Relaxed structures from a DFT study of an ordered monolayer of the carboxylic acid C7H6O2 (R-COOH → RCOO* + ½ H2, R = phenyl) on bare Cu(110)

They can include metastable forms, forms that only their symmetry keeps from distorting, and reference structures, such as a clean host or a free molecule. Many lattices were held, and may come from another functional. Learned potentials proposed many of the starting structures, and made any amorphous part.

A slab (14 C, 30 Cu, 10 H and 4 O atoms), relaxed in rev-vdW-DF2 with the first 10 atoms held:
58
Lattice="-7.5525 7.1206 0 -2.5175 -3.5603 0 0 0 30" pbc="T T F"
Cu -3.776 -1.78 1
Cu -1.259 -1.78 1
Cu -6.294 1.78 1
Cu -3.776 1.78 1
Cu -6.294 5.34 1
Cu -5.035 0 2.259
Cu -2.518 0 2.259
Cu 0 0 2.259
Cu -7.553 3.56 2.259
Cu -5.035 3.56 2.259
Cu -3.774 -1.777 3.52
Cu -3.786 1.786 3.533
Cu -8.804 5.332 3.538
Cu -6.299 1.784 3.553
Cu -6.289 5.335 3.555
Cu -5.052 -0.002 4.834
Cu -2.51 0.01 4.796
Cu -10.056 3.553 4.829
Cu -7.539 3.549 4.876
Cu -5.05 3.566 4.865
Cu -3.743 -1.753 6.021
Cu -6.293 1.744 6.15
Cu -3.799 1.761 6.083
Cu -8.796 5.337 6.106
Cu -6.297 5.36 6.154
Cu -2.494 0.039 7.275
Cu -2.535 -3.513 7.354
Cu -4.99 -0.093 7.367
Cu -5.027 3.526 7.355
Cu -7.578 3.583 7.406
O -1.447 0.549 8.912
O -4.503 -0.801 9.143
O -5.153 3.397 9.277
O -7.417 3.575 9.354
C -4.114 -1.918 9.602
C -6.267 3.447 9.903
H -0.764 -0.543 10.973
C -3.824 -2.013 11.059
H -4.308 0.059 11.429
H -4.097 2.911 11.389
C -6.204 3.344 11.39
C -0.897 0.328 11.62
H -8.298 3.758 11.67
C -4.002 -0.888 11.88
C -4.981 3.052 12.012
C -7.353 3.536 12.167
C -0.682 0.235 12.994
C -3.787 -0.989 13.252
C -4.911 2.95 13.4
H -7.925 6.399 13.424
C -7.275 3.443 13.557
C -3.389 -2.207 13.81
H -3.92 -0.107 13.884
H -3.955 2.723 13.877
C -6.057 3.149 14.175
H -8.172 3.597 14.161
H -3.223 -2.284 14.889
H -6.001 3.074 15.264

A slab (14 C, 30 Cu, 10 H and 4 O atoms), relaxed in rev-vdW-DF2 with the first 10 atoms held:
58
Lattice="2.5175 7.1206 0 -5.035 3.5603 0 0 0 30" pbc="T T F"
Cu -1.259 1.78 1
Cu -3.776 5.34 1
Cu -1.259 5.34 1
Cu 1.259 5.34 1
Cu -1.259 8.901 1
Cu 0 0 2.259
Cu -2.518 3.56 2.259
Cu 0 3.56 2.259
Cu -2.517 7.121 2.259
Cu 0 7.121 2.259
Cu -1.257 1.774 3.543
Cu -3.776 5.349 3.542
Cu 1.258 5.342 3.544
Cu -1.259 5.352 3.542
Cu -1.259 8.893 3.542
Cu -2.518 3.556 4.813
Cu -0.009 3.571 4.843
Cu -2.509 10.669 4.843
Cu -2.523 7.128 4.86
Cu 0.008 7.117 4.865
Cu -1.256 1.765 6.117
Cu 1.262 5.334 6.127
Cu -3.782 5.351 6.098
Cu -1.26 5.375 6.12
Cu -1.254 8.851 6.14
Cu -4.984 3.553 7.326
Cu -2.517 3.558 7.265
Cu -0.051 3.59 7.337
Cu -2.542 7.095 7.418
Cu 0.024 7.131 7.429
O -0.07 3.35 9.248
O -2.439 10.382 9.227
O -2.852 6.633 9.285
O 0.329 6.919 9.34
C 1.023 3.005 9.822
C 1.481 6.699 9.849
H -1.444 9.129 11.1
H -2.087 5.309 11.216
C -4.112 6.034 11.208
C 1.545 6.234 11.262
H -1.145 3.041 11.429
H -0.49 6.789 11.675
C -3.007 5.404 11.796
C -2.313 9.214 11.758
C -0.285 2.573 11.914
C 0.415 6.338 12.084
C -3.106 4.896 13.089
C -2.278 8.732 13.066
C -0.375 2.068 13.21
C 0.462 5.868 13.394
H -1.366 8.268 13.448
H -2.247 4.393 13.54
H -1.318 2.138 13.757
C -4.303 5.014 13.801
C 1.63 5.277 13.885
H -0.42 5.951 14.034
H -4.381 4.606 14.812
H 1.66 4.89 14.907

A slab (14 C, 30 Cu, 10 H and 4 O atoms), relaxed in rev-vdW-DF2 with the first 10 atoms held:
58
Lattice="-7.5525 7.1206 0 -2.5175 -3.5603 0 0 0 30" pbc="T T F"
Cu -3.776 -1.78 1
Cu -1.259 -1.78 1
Cu -6.294 1.78 1
Cu -3.776 1.78 1
Cu -6.294 5.34 1
Cu -5.035 0 2.259
Cu -2.518 0 2.259
Cu 0 0 2.259
Cu -7.553 3.56 2.259
Cu -5.035 3.56 2.259
Cu -3.776 -1.777 3.521
Cu -3.787 1.788 3.533
Cu -8.805 5.332 3.539
Cu -6.3 1.784 3.555
Cu -6.29 5.335 3.556
Cu -5.053 0 4.833
Cu -2.514 0.011 4.797
Cu -10.059 3.554 4.829
Cu -7.543 3.55 4.876
Cu -5.052 3.566 4.868
Cu -3.746 -1.752 6.025
Cu -3.803 1.763 6.084
Cu -8.801 5.339 6.108
Cu -6.297 1.746 6.152
Cu -6.3 5.361 6.155
Cu -2.496 0.039 7.279
Cu -2.539 -3.512 7.355
Cu -4.997 -0.089 7.359
Cu -5.033 3.527 7.363
Cu -7.584 3.584 7.404
O -1.468 0.552 8.922
O -4.53 -0.798 9.134
O -5.165 3.413 9.289
O -7.431 3.579 9.35
C -4.138 -1.91 9.602
C -6.283 3.461 9.907
H -0.795 -0.519 11.005
C -3.853 -1.988 11.06
H -4.332 0.091 11.4
H -4.114 2.993 11.418
C -6.232 3.37 11.395
C -0.932 0.36 11.64
H -8.34 3.727 11.653
C -4.035 -0.852 11.866
C -5.008 3.116 12.032
C -7.393 3.536 12.161
C -0.733 0.282 13.017
C -3.837 -0.937 13.241
C -4.948 3.03 13.421
H -7.984 6.451 13.463
C -7.326 3.46 13.551
C -3.448 -2.15 13.818
H -3.973 -0.048 13.861
H -3.99 2.834 13.908
H -8.232 3.593 14.146
C -6.105 3.206 14.183
H -3.295 -2.214 14.899
H -6.056 3.148 15.274

A slab (7 C, 18 Cu, 5 H and 2 O atoms), relaxed in rev-vdW-DF2 with the first 6 atoms held:
32
Lattice="-5.035 3.5603 0 -2.5175 -3.5603 0 0 0 30" pbc="T T F"
Cu -3.776 -1.78 1
Cu -1.259 -1.78 1
Cu -3.776 1.78 1
Cu -5.035 0 2.259
Cu -2.518 0 2.259
Cu 0 0 2.259
Cu -3.778 -1.776 3.544
Cu -1.26 -1.78 3.54
Cu -3.774 1.776 3.543
Cu -5.032 -0.002 4.848
Cu -2.52 -0.001 4.846
Cu -5.034 3.557 4.806
Cu -3.783 -1.782 6.111
Cu -6.29 1.774 6.1
Cu -3.77 1.771 6.121
Cu -5.034 3.555 7.276
Cu -5.059 0.025 7.379
Cu -2.493 -0.016 7.369
O -2.644 -0.435 9.254
O -4.908 -0.266 9.288
C -3.783 -0.565 9.824
H -1.692 -1.558 11.209
C -3.806 -1.135 11.2
H -5.93 -0.852 11.433
C -2.624 -1.625 11.774
C -5.016 -1.22 11.905
C -2.656 -2.194 13.046
C -2.523 1.777 13.179
H -6.77 0.978 13.489
H -3.468 1.698 13.721
C -3.861 -2.271 13.751
H -1.368 0.835 14.744

A slab (7 C, 18 Cu, 5 H and 2 O atoms), relaxed in rev-vdW-DF2 with the first 6 atoms held:
32
Lattice="-5.035 3.5603 0 -2.5175 -3.5603 0 0 0 30" pbc="T T F"
Cu -3.776 -1.78 1
Cu -1.259 -1.78 1
Cu -3.776 1.78 1
Cu -5.035 0 2.259
Cu -2.518 0 2.259
Cu 0 0 2.259
Cu -3.78 -1.783 3.531
Cu -1.26 -1.779 3.547
Cu -3.775 1.782 3.554
Cu -7.55 0.001 4.846
Cu -5.035 0.01 4.838
Cu -2.527 -0.014 4.82
Cu -3.814 -1.817 6.045
Cu -6.267 1.779 6.13
Cu -3.795 1.82 6.157
Cu -2.537 -0.057 7.294
Cu -2.526 -3.479 7.429
Cu -5.044 -0.001 7.374
O -3.632 -0.528 8.905
O -3.056 -2.716 9.201
C -3.654 -1.653 9.558
H -5.292 0.298 10.507
C -4.445 -1.668 10.818
C -5.248 -0.571 11.168
H -1.256 -0.081 11.364
C -1.867 0.773 11.664
C -5.974 -0.594 12.358
H -6.601 0.26 12.626
C -2.58 0.764 12.86
C -3.375 1.861 13.209
H -2.538 -0.112 13.514
H -3.945 1.846 14.142

A slab (7 C, 18 Cu, 5 H and 2 O atoms), relaxed in rev-vdW-DF2 with the first 6 atoms held:
32
Lattice="-5.035 3.5603 0 -2.5175 -3.5603 0 0 0 30" pbc="T T F"
Cu -3.776 -1.78 1
Cu -1.259 -1.78 1
Cu -3.776 1.78 1
Cu -5.035 0 2.259
Cu -2.518 0 2.259
Cu 0 0 2.259
Cu -3.777 -1.781 3.538
Cu -6.29 1.776 3.545
Cu -3.778 1.783 3.544
Cu -5.039 -0.004 4.846
Cu -2.516 -0.005 4.807
Cu -7.546 0 4.856
Cu -3.771 -1.79 6.09
Cu -6.28 1.775 6.132
Cu -3.792 1.768 6.111
Cu -2.518 -0.008 7.28
Cu -2.542 -3.513 7.396
Cu -5.012 -0.039 7.366
O -5.199 -0.772 9.164
O -4.879 3.338 9.313
C -6.335 -0.79 9.755
H -2.312 0.651 10.481
C -3.935 1.974 11.007
C -3.095 0.871 11.212
H -0.551 -0.429 11.758
C -4.944 2.267 11.934
C -3.295 0.046 12.319
H -2.682 -0.848 12.448
C -5.111 1.464 13.06
C -4.297 0.343 13.246
H -5.893 1.697 13.788
H -4.459 -0.314 14.104

A slab (14 C, 42 Cu, 10 H and 4 O atoms), relaxed in rev-vdW-DF2 with the first 14 atoms held:
70
Lattice="7.5525 7.1206 0 -5.035 3.5603 0 0 0 30" pbc="T T F"
Cu -1.259 1.78 1
Cu 1.259 1.78 1
Cu -1.259 5.34 1
Cu 1.259 5.34 1
Cu 3.776 5.34 1
Cu 1.259 8.901 1
Cu 3.776 8.901 1
Cu 0 0 2.259
Cu -2.517 3.56 2.259
Cu 0 3.56 2.259
Cu 2.518 3.56 2.259
Cu 0 7.121 2.259
Cu 2.517 7.121 2.259
Cu 5.035 7.121 2.259
Cu -1.256 1.768 3.548
Cu 1.258 1.767 3.547
Cu -1.252 5.331 3.535
Cu 1.259 5.339 3.524
Cu 3.775 5.355 3.547
Cu 1.258 8.915 3.56
Cu 3.775 8.905 3.557
Cu -0.006 3.545 4.845
Cu 2.53 3.544 4.817
Cu 0.006 7.139 4.834
Cu 2.525 7.144 4.847
Cu -2.522 3.54 4.856
Cu 5.036 7.137 4.882
Cu 7.548 7.116 4.887
Cu 1.277 5.344 6.013
Cu 1.259 1.773 6.107
Cu -1.268 5.323 6.098
Cu 3.797 5.335 6.123
Cu -1.258 1.793 6.165
Cu 1.265 8.929 6.212
Cu 3.765 8.926 6.187
Cu 2.529 3.553 7.311
Cu -0.012 7.069 7.329
Cu 2.51 7.12 7.341
Cu -2.488 3.545 7.381
Cu 0.033 3.578 7.375
Cu 5.009 7.142 7.417
Cu -0.007 0.053 7.454
O 1.397 4.251 8.911
O 0.093 6.08 9.115
H 3.95 4.881 9.169
C 1.23 5.504 9.199
O 0.234 0.871 9.266
O -2.571 4.03 9.26
C 3.745 5.912 9.47
C 2.406 6.348 9.593
H 5.841 6.452 9.721
C -3.622 4.572 9.751
C 4.804 6.79 9.78
C 2.159 7.626 10.146
H 1.12 7.922 10.295
C 4.529 8.066 10.298
H -2.197 1.619 10.523
C 3.208 8.464 10.514
C 1.602 1.891 10.941
H -1.3 5.185 10.929
H 2.994 9.442 10.949
H -0.479 2.425 11.106
C -2.135 5.685 11.419
C 0.52 2.572 11.517
C 3.11 3.027 12.461
C 0.731 3.464 12.567
H -0.91 6.778 12.818
C 2.026 3.695 13.039
H -0.118 3.991 13.009
H 2.192 4.405 13.853

A slab (14 C, 42 Cu, 10 H and 4 O atoms), relaxed in rev-vdW-DF2 with the first 14 atoms held:
70
Lattice="7.5525 7.1206 0 -5.035 3.5603 0 0 0 30" pbc="T T F"
Cu -1.259 1.78 1
Cu 1.259 1.78 1
Cu -1.259 5.34 1
Cu 1.259 5.34 1
Cu 3.776 5.34 1
Cu 1.259 8.901 1
Cu 3.776 8.901 1
Cu 0 0 2.259
Cu -2.517 3.56 2.259
Cu 0 3.56 2.259
Cu 2.518 3.56 2.259
Cu 0 7.121 2.259
Cu 2.517 7.121 2.259
Cu 5.035 7.121 2.259
Cu -1.257 1.764 3.542
Cu 1.259 1.77 3.537
Cu -1.251 5.337 3.531
Cu 1.26 5.346 3.53
Cu 3.777 5.358 3.557
Cu 1.254 8.911 3.562
Cu 3.772 8.9 3.551
Cu -2.52 3.538 4.842
Cu -0.001 3.547 4.831
Cu 2.536 3.554 4.814
Cu 0.004 7.148 4.853
Cu 2.523 7.144 4.861
Cu 5.027 7.135 4.892
Cu 2.508 10.668 4.877
Cu 1.282 5.342 6.029
Cu -1.267 1.797 6.141
Cu 1.262 1.768 6.068
Cu -1.253 5.315 6.079
Cu 3.786 5.346 6.169
Cu 1.246 8.937 6.205
Cu 3.767 8.924 6.177
Cu 2.533 3.509 7.295
Cu 0.002 0.08 7.421
Cu 0.025 3.541 7.356
Cu -2.488 3.571 7.364
Cu -0.021 7.039 7.358
Cu 5.033 7.147 7.446
Cu 2.48 7.162 7.357
O 1.383 4.01 8.924
O 0.154 5.886 9.117
C 1.263 5.269 9.223
O 0.23 0.864 9.254
O -2.574 4.04 9.259
C 2.483 6.061 9.555
H 3.937 4.453 9.657
C 3.784 5.537 9.663
C 2.297 7.461 9.68
H 1.273 7.818 9.736
C -3.631 4.56 9.759
C 4.877 6.419 9.754
C 4.685 7.816 9.804
C 3.382 8.326 9.828
H 5.893 6.045 9.864
H 5.549 8.477 9.892
H 3.209 9.396 9.931
C 1.559 1.819 10.992
H -1.333 5.187 10.975
H -0.548 2.245 11.198
C -2.187 5.63 11.489
C 0.449 2.416 11.607
C 3.021 2.914 12.584
C 0.626 3.255 12.706
H -1.007 6.68 12.957
C 1.912 3.508 13.194
H -0.242 3.722 13.176
H 2.05 4.172 14.05
